Calculated properties

S migration along Si³⁺–O–Si⁴⁺ in model C of the Si(110)/SiO2 interface (across site 12, Si–O–Si bond angle 136°); PET-MAD (a learned potential); migration barrier 0.8 eV
P_i in the a-Ti0.50Si0.50 layer of a contact to Si (site 2, coordination 3 Ti + 5 Si, sample 23); DFT-r2SCAN; volume added by the dopant 8.41 Å³; energy left once the dopant is taken out 0.00045 eV; volume change left once the dopant is taken out, in size 0.050 Å³
O* on the Pt(111)-supported Os monolayer with +8.95% applied strain; the mean of r2SCAN and BEEF-vdW; O adsorption energy at 1/4 ML -3.41 eV; O adsorption energy from 1/4 to 1/2 ML -3.89 eV; O adsorption energy from 1/2 to 1 ML -1.36 eV; upright O vibration at 1/4 ML 361 cm⁻¹; energy of swapping the top two layers under oxygen 0.26 eV/atom
O2 on a monolayer of Rh on Ru(0001), with oxygen at 1/4 ML; the mean of r2SCAN and BEEF-vdW; O2 dissociation barrier 0.00 eV; O2 dissociative adsorption energy -2.20 eV; work function before O2 arrives 5.71 eV
oxygen on Mo(110), after 300 L of O2 at 600 K; the mean of r2SCAN and BEEF-vdW; adsorption energy of the last O atoms -3.22 eV; mean O adsorption energy -3.78 eV
wide sample 10 of the Si0.5Ge0.5/amorphous Ti0.50(Si,Ge)0.50 interface with P in place of Si at site 1 of layer 3 (surrounded by 1 Ge and 3 Si); r2SCAN (VASP, unrelaxed); segregation energy from the bulk -0.72 eV; shift of the electron barrier -0.341 eV
B for Si in plane 1 (site 5, with 3 Ti and 2 Si as neighbours) at a contact of amorphous Ti0.50Si0.50 on Si, wide sample 4; DFT-r2SCAN; volume added by the dopant 5.78 Å³; energy left once the dopant is taken out -0.00028 eV; volume change left once the dopant is taken out, in size 0.25 Å³
(11-22) GB in Ru with C inserted in interstice 1; r2SCAN (our DFT code, on a learned potential's structure, transmission mesh ang: 130); specific resistance 0.417 fΩ m²